| crystal | symmetry | system | functional | result |
|---|---|---|---|---|
| Mo2S8SnTa | P-6m2 | neutral molybdenum monovacancy, 36-atom cell | r²SCAN+rVV10 | DOS within ~0.4 eV of EF 0.243 states/eV per atom |
| Pt3W | I4/mmm | - | SOGGA | DOS within ~0.4 eV of EF 0.655 states/eV per atom |
| GaIn6Mg5 | Immm | (001) slab, 20.2 Å film | MACE-MPA-0 (machine-learned potential) | surface energy per unit area 0.50 J/m² |
| BrCl2OTa | C2/m | - | r²SCAN+D3(BJ) | length of lattice vector a 13.10 Å; b 3.802 Å; c 11.34 Å |